Computed values

We ran HSE06 ΔSCF on r2SCAN geometries on an In atom (with a share of the trapped electrons; neighbours O at 2.18, 2.21, 2.24 and 2.31 Å; nearest metal In at 2.81 Å; 2.14 Å from the defect) at an O vacancy holding one H (charge -1; as H on metal; the missing O was bonded to 3 In and 1 Zn; nearest metals In at 1.9 Å, In at 2.1 Å, In at 2.6 Å, Zn at 2.7 Å and In at 2.9 Å) in amorphous In-Zn oxide (In:Zn = 2:1) (remark: not checked against measurements; a learned potential made the glass; it may ionize in a larger cell; metals trap two of the electrons, and in HSE06 such forms are almost never as stable as charge +1; without the cell's charged background, about 0.2 eV higher per unit of positive charge) and found that its In 3d core-level binding energy shift relative to the In average in the defect-free film is -0.33 eV.